RPBE//rev-vdW-DF2 predicts that NH2(ads) on O-precovered Ru(0001) with an O areal density of 7.9 × 10^14 cm⁻² (A = 1.02 nm²) (remark: the same calculation in rev-vdW-DF2 missed its lab check on clean surfaces) has a formation energy relative to NH3(g) and H2(g) of 0.13 eV and an adsorption energy relative to that on the clean surface (positive = destabilized) of 0.31 eV.

RPBE//rev-vdW-DF2 gives CN(ads) on O-precovered Mo(110) with an O areal density of 10.7 × 10^14 cm⁻² (A = 1.12 nm²) (remark: the same calculation in rev-vdW-DF2 missed its lab check on clean surfaces; the layer has a lower arrangement that the search missed) a formation energy referenced to gas-phase CH4, NH3 and H2 of 1.97 eV and an adsorption energy relative to that on the clean surface (positive = destabilized) of 0.85 eV.

rev-vdW-DF2 predicts that CHOH adsorbed on CO-precovered Rh(111) with 6.0 CO per nm² (A = 1.01 nm²) (remark: this method missed its lab check on clean surfaces) has a formation energy referenced to gas-phase CH4, H2O and H2 of 1.02 eV and an adsorption energy relative to that on the clean surface (positive = destabilized) of -0.19 eV.

DFT-HSE06 gives O interstitial defect in amorphous InGaZnO4 (at a site where it rests at charge 0 as a peroxide ion, with O bonded to Zn at 1.97 Å, Zn at 2.02 Å, In at 2.52 Å, and O bonded to Ga at 1.92 Å, In at 2.23 Å, Fermi level at the conduction band minimum, against ½O2) (remark: a learned potential made the glass; not checked against measurements, and a related check on crystals missed; one site in one model) a defect formation energy, q = 0 of 0.94 eV and a defect formation energy, q = -2 of -0.67 eV.

RPBE//rev-vdW-DF2 gives cyclo[CH2CH2CH2CH2CH] adsorbed on Mo/N-terminated β-Mo2N(001) (remark: the same calculation in rev-vdW-DF2 missed its lab check) a formation energy relative to CH4(g) and H2(g) of 4.92 eV.

rev-vdW-DF2 predicts that AlClI on the γ-TiAl(110) surface terminated by Al (remark: this method missed its lab check) has a ΔE_form (ref. Al(s), HCl(g), HI(g), H2(g)) of -3.56 eV.

r2SCAN+rVV10//rev-vdW-DF2 predicts that SiHF on Ir(111) (remark: the same calculation in rev-vdW-DF2 missed its lab check) has a formation energy referenced to gas-phase HF, SiH4 and H2 of -3.24 eV.

r2SCAN+rVV10//rev-vdW-DF2 gives NH2CH2CH2NH adsorbed on the Al/Ni termination of NiAl(110) (remark: the same calculation in rev-vdW-DF2 missed its lab check) a formation energy referenced to gas-phase NH3, CH4 and H2 of 1.23 eV.

DD-PBE0 gives N_O in amorphous In-Ga-Zn-O (In:Ga:Zn = 5:1:3) (O site, original bond lengths 1.85 Å (Ga), 1.94 Å (Zn), 1.95 Å (Zn), Fermi energy at the CBM, relative to ½N2 and ½O2) (remark: a learned potential made the glass; not checked against measurements, and a related check on crystals missed; a single hole may be bound too weakly; one site in one model) a defect formation energy, q = 0 of 4.38 eV.

HISS predicts that amorphous indium zinc oxide (In:Zn = 2:1 in atomic ratio) with interstitial chlorine (at a site where it rests at charge -1 as a chloride ion, with Cl bonded to Zn at 2.38 Å, Zn at 2.39 Å, In at 2.67 Å, Fermi level at the conduction band minimum, against ½Cl2) (remark: a learned potential made the glass; not checked against measurements; one site in one model; includes a lasting rearrangement of the glass) has a defect formation energy, q = -1 of -0.52 eV.

rev-vdW-DF2 gives CH3NCHO adsorbed on Cu(111) (remark: this method missed its lab check) a formation energy with CH4(g), NH3(g), H2O(g) and H2(g) as reference species of 2.23 eV.

optB88-vdW//rev-vdW-DF2 predicts that SiH adsorbed on (100)-oriented CoSi with Co/Si termination after predeposition of 12.8 Si atoms/nm² (A = 1.17 nm²) (remark: the same calculation in rev-vdW-DF2 missed its lab check on clean surfaces; the surface itself rearranges; the layer rearranges into a higher form than its reference, and a lower one may exist) has a formation energy relative to SiH4(g) and H2(g) of 0.35 eV and an adsorption energy relative to that on the clean surface (positive = destabilized) of 0.65 eV.